Calculated properties

We ran PBEsol on diffusion of the pair of substitutional Mn and a vacancy on Si sites in bulk fluorite NiSi2 (remark: not checked against measurements) and found that its E_mig is 1.28 eV.
When vacancy-mediated Re diffusion in cubic Al1 Ru1 (No. 221) (on Al's site, paired with a vacancy of Al) is calculated with r2SCAN (remark: not checked against measurements; activation energies built on it missed their lab check), the activation energy for migration in three dimensions is 4.87 eV and the energy of the highest solute–vacancy exchange transition state above the lowest-energy solute–vacancy pair is 4.87 eV.
When vacancy-mediated Pt diffusion in hexagonal Zr (No. 194) (on Zr's site, paired with a vacancy of Zr) is calculated with RPBE on r2SCAN geometries (remark: not checked against measurements), the migration energy in the (001) plane is 0.81 eV, the upper bound on the migration barrier for three-dimensional diffusion is 0.83 eV, the energy of the highest solute–vacancy exchange transition state above the lowest-energy solute–vacancy pair is 0.81 eV and the vacancy–solute binding energy, positive for attraction is 0.16 eV.
When Ga migration by the interstitial mechanism in TaB2 (P6/mmm) is calculated with optB86b-vdW on r2SCAN geometries (remark: not checked against measurements), the migration energy in the (001) plane is 2.80 eV, the upper bound on the migration barrier for three-dimensional diffusion is 3.98 eV, the formation energy of the highest transition state for Ga migration, referenced to bulk Ga is 11.16 eV, the relative energy of the true interstitial configuration, referenced to the most stable configuration with the atom on a host site is 3.73 eV and the Em for the direct interstitial mechanism, solute never residing on a host site is 0.30 eV.
We ran PBEsol on r2SCAN geometries on In migration by the interstitial mechanism in V2N (P-31m) (remark: not checked against measurements) and found that its migration energy in the (001) plane is 2.08 eV, its upper bound on the migration barrier for three-dimensional diffusion is 3.20 eV and its formation energy of the highest transition state for In migration, referenced to bulk In is 9.71 eV.
When diffusion of the interstitial O along the coincidence interface of Al-terminated θ-CuAl2(001) with TiN(001) (matched at 1:4 surface cells, rotated by 0°, TiN strained by 0.3% and 0.3%) is calculated with PBEsol (remark: the same calculation in r2SCAN missed its lab check; an idealized interface), the ΔEm ([010]) is 1.94 eV, the ΔEm ([-100]) is 1.94 eV, the lowest-direction migration energy relative to bulk is 0.76 eV and the migration barrier in the easiest direction minus the bulk's, plus the segregation energy is 0.44 eV.
When Mo migration by the vacancy mechanism in HfB2 (P6/mmm) (on Hf's site, paired with a vacancy of Hf) is calculated with r2SCAN (remark: not checked against measurements; a lower path may be missing; activation energies built on it missed their lab check), the migration energy in the (001) plane is 6.61 eV and the energy of the highest solute–vacancy exchange transition state above the lowest-energy solute–vacancy pair is 6.61 eV.
We ran PBEsol on r2SCAN geometries on Ag migration by the interstitial mechanism in Pd2Si (P-62m) (remark: not checked against measurements; the whole cell distorts, so it may depend on the cell's size) and found that its migration energy in the (001) plane is 3.57 eV, its upper bound on the migration barrier for three-dimensional diffusion is 3.67 eV and its formation energy of the highest transition state for Ag migration, referenced to bulk Ag is 4.63 eV.
We ran r2SCAN on diffusion of the pair of substitutional As and a vacancy on Si sites along the (112)[1-10] symmetric tilt grain boundary in C11b MoSi2 (remark: not checked against measurements) and found that its ΔEm ([1-10]) is 2.20 eV, its ΔEm ([11-1]) is 2.78 eV, its lowest-direction migration energy relative to bulk is 1.29 eV and its migration barrier in the easiest direction minus the bulk's, plus the segregation energy is -0.59 eV.
When vacancy-mediated Hf diffusion in cubic Al2 Au1 (No. 225) (on Al's site, paired with a vacancy of Al) is calculated with r2SCAN (remark: not checked against measurements; activation energies built on it missed their lab check), the activation energy for migration in three dimensions is 1.09 eV and the energy of the highest solute–vacancy exchange transition state above the lowest-energy solute–vacancy pair is 0.82 eV.
When vacancy-mediated Rh diffusion in cubic Mo3 Si1 (No. 223) (on Mo's site, paired with a vacancy of Mo) is calculated with PBEsol on r2SCAN geometries (remark: not checked against measurements; an upper bound; activation energies built on it missed their lab check), the migration barrier Em (∥ [010]) is 2.96 eV, the upper bound on the migration barrier for three-dimensional diffusion is 3.08 eV and the energy of the highest solute–vacancy exchange transition state above the lowest-energy solute–vacancy pair is 2.03 eV.
We ran PBEsol on the tungsten adatom on the silicon-terminated (101) face of WSi2 in the C11b structure (ideal cut, lowest-energy termination) (remark: the same calculation in r2SCAN missed its lab check on pure metals' adatoms; a lower path may exist; this ideal face wouldn't be stable in equilibrium) and found that its energy barrier to migration at right angles to [010] is 1.97 eV.
We ran RPBE on r2SCAN geometries on vacancy-mediated Au diffusion in trigonal N1 Nb2 (No. 162) (on Nb's site, paired with a vacancy of Nb) (remark: not checked against measurements; activation energies built on it missed their lab check) and found that its migration energy in the (001) plane is 3.32 eV, its upper bound on the migration barrier for three-dimensional diffusion is 3.56 eV and its energy of the highest solute–vacancy exchange transition state above the lowest-energy solute–vacancy pair is 0.73 eV.
When diffusion of the pair of substitutional Ru and a vacancy on Rh sites along the Σ3 (112)[1-10] symmetric tilt grain boundary in CsCl-type RhAl is calculated with PBEsol (remark: not checked against measurements), the ΔEm ([1-10]) is 3.44 eV, the ΔEm ([11-1]) is 4.14 eV, the lowest-direction migration energy relative to bulk is -0.68 eV and the migration barrier in the easiest direction minus the bulk's, plus the segregation energy is -0.71 eV.
When vacancy-mediated Ir diffusion in cubic Nb (No. 229) (on Nb's site, paired with a vacancy of Nb) is calculated with r2SCAN (remark: not checked against measurements), the activation energy for migration in three dimensions is 2.02 eV, the energy of the highest solute–vacancy exchange transition state above the lowest-energy solute–vacancy pair is 2.02 eV and the vacancy–solute binding energy, positive for attraction is 0.28 eV.
When Mo_i migration in trigonal N1 Ta2 (No. 162) is calculated with optB86b-vdW on r2SCAN geometries (remark: not checked against measurements), the migration energy in the (001) plane is 1.86 eV and the activation energy for migration in three dimensions is 2.06 eV.
We ran optB86b-vdW on r2SCAN geometries on vacancy-mediated Mn diffusion in trigonal Al3 Ni2 (No. 164) (on Ni's site, paired with a vacancy of Ni) (remark: not checked against measurements; the whole cell distorts, so it may depend on the cell's size; activation energies built on it missed their lab check) and found that its migration energy in the (001) plane is 2.36 eV, its upper bound on the migration barrier for three-dimensional diffusion is 2.57 eV and its energy of the highest solute–vacancy exchange transition state above the lowest-energy solute–vacancy pair is 1.80 eV.
When Ta migration by the vacancy mechanism in Os (P63/mmc) (on Os's site, paired with a vacancy of Os) is calculated with PBEsol on r2SCAN geometries (remark: not checked against measurements), the migration energy in the (001) plane is 3.25 eV, the upper bound on the migration barrier for three-dimensional diffusion is 3.39 eV, the energy of the highest solute–vacancy exchange transition state above the lowest-energy solute–vacancy pair is 2.25 eV and the vacancy–solute binding energy, positive for attraction is 0.17 eV.
We ran HSE06 on He_i migration in zircon (ZrSiO4) (path: the lowest for long-range travel along one line, charge 0) (remark: not checked against measurements) and found that its E_mig is 0.05 eV, its ΔVm (> 0 if the migration barrier rises under compression) is 0.3 Å³, its biaxial strain sensitivity of the activation energy for migration, (001) plane, tension positive is -10 meV/% and its strain derivative of the migration barrier for uniaxial stress along [100] (tensile strain positive) is -5 meV/%.
We ran RPBE on r2SCAN geometries on Os_i migration in orthorhombic Mo1 N1 (No. 62) (axes b < c < a) (remark: not checked against measurements; the perfect host can distort, which makes this less sure) and found that its migration barrier Em (∥ [010]) is 2.84 eV, its migration energy in the (100) plane is 3.04 eV, its activation energy for migration in three dimensions is 3.21 eV and its formation energy of the highest transition state for Os migration, referenced to bulk Os is 10.42 eV.
We ran PBEsol on r2SCAN geometries on Co migration by the interstitial mechanism in ZrC (Fm-3m) (remark: not checked against measurements) and found that its activation energy for migration in three dimensions is 0.61 eV and its formation energy of the highest transition state for Co migration, referenced to bulk Co is 5.71 eV.
We ran r2SCAN on diffusion of the interstitial O along the coincidence interface of tetragonal MoSi2(110) with N-terminated wurtzite AlN(000-1) (matched at 4:9 surface cells, rotated by 0.1°, AlN strained by -2.8% and -3.1%) (remark: this method missed its lab check; an idealized interface) and found that its ΔEm ([-111]) is 1.40 eV, its migration energy barrier for the in-plane direction perpendicular to [-111] is 1.40 eV, its lowest-direction migration energy relative to bulk is 0.54 eV and its migration barrier in the easiest direction minus the bulk's, plus the segregation energy is -4.01 eV.
We ran r2SCAN on Pt_i migration in cubic N1 W1 (No. 221) (remark: not checked against measurements) and found that its activation energy for migration in three dimensions is 3.89 eV, its formation energy of the highest transition state for Pt migration, referenced to bulk Pt is 7.96 eV, its relative energy of the true interstitial configuration, referenced to the most stable configuration with the atom on a host site is 0.36 eV and its Em for the direct interstitial mechanism, solute never residing on a host site is 3.54 eV.
When vacancy-mediated Bi diffusion in hexagonal Al1 N1 Ti2 (No. 194) (on Al's site, paired with a vacancy of Al) is calculated with PBEsol on r2SCAN geometries (remark: not checked against measurements; activation energies built on it missed their lab check), the migration energy in the (001) plane is 0.80 eV and the energy of the highest solute–vacancy exchange transition state above the lowest-energy solute–vacancy pair is 0.50 eV.
We ran RPBE on r2SCAN geometries on Os_i migration in orthorhombic Ni2 Si1 (No. 62) (axes b < a < c) (remark: not checked against measurements) and found that its migration barrier Em (∥ [010]) is 1.74 eV and its formation energy of the highest transition state for Os migration, referenced to bulk Os is 5.12 eV.
When diffusion of the pair of substitutional C and a vacancy on Si sites in bulk fluorite CoSi2 is calculated with r2SCAN (remark: not checked against measurements), the E_mig is 1.53 eV.
When Mn_i migration in tetragonal N5 Ta4 (No. 87) is calculated with PBEsol on r2SCAN geometries (remark: not checked against measurements), the activation energy for migration in three dimensions is 4.68 eV and the formation energy of the highest transition state for Mn migration, referenced to bulk Mn is 6.38 eV.
When diffusion of the pair of substitutional Si and a vacancy on Ta sites along the (0001) twin boundary in WC-type TaN is calculated with RPBE (remark: not checked against measurements), the ΔEm ([11-20]) is 3.32 eV and the ΔEm ([-1100]) is 3.32 eV.
When vacancy-mediated Au diffusion in orthorhombic Si1 Ti1 (No. 62) (on Ti's site, paired with a vacancy of Ti, axes b < c < a) is calculated with RPBE on r2SCAN geometries (remark: not checked against measurements; activation energies built on it missed their lab check), the migration barrier Em (∥ [010]) is 3.09 eV, the upper bound on the migration barrier for three-dimensional diffusion is 3.53 eV and the energy of the highest solute–vacancy exchange transition state above the lowest-energy solute–vacancy pair is 0.69 eV.
We ran RPBE on r2SCAN geometries on vacancy-mediated Zr diffusion in tetragonal Al3 Ru2 (No. 139) (on Al's site, paired with a vacancy of Al) (remark: not checked against measurements; a lower, disordered structure isn't counted; an upper bound; activation energies built on it missed their lab check) and found that its migration energy in the (001) plane is 1.26 eV, its upper bound on the migration barrier for three-dimensional diffusion is 3.46 eV and its energy of the highest solute–vacancy exchange transition state above the lowest-energy solute–vacancy pair is 0.69 eV.
We ran PBEsol on Mo_i migration in zinc-blende SiC (path: the lowest for long-range travel, charge +1) (remark: not checked against measurements) and found that its E_mig is 1.55 eV, its ΔVm (> 0 if the migration barrier rises under compression) is 0.0 Å³, its strain derivative of the migration barrier for biaxial strain in the (001) plane (tensile positive), minimum over orientations is -5 meV/%, its maximum ∂Em/∂ε_biax over orientations, (001) plane, tensile strain positive is 9 meV/%, its minimum strain derivative of the migration barrier over orientations, uniaxial stress along [110] (tensile strain positive) is -22 meV/% and its (∂Em/∂ε)_max over orientations, uniaxial stress along [110], tension positive is 32 meV/%.
When diffusion of the pair of substitutional C and a vacancy on N sites along the Σ3 (111)[1-10] symmetric tilt grain boundary in rock-salt TiN is calculated with r2SCAN (remark: not checked against measurements), the ΔEm ([1-10]) is 4.01 eV, the ΔEm ([11-2]) is 4.01 eV, the lowest-direction migration energy relative to bulk is -0.53 eV and the migration barrier in the easiest direction minus the bulk's, plus the segregation energy is -0.72 eV.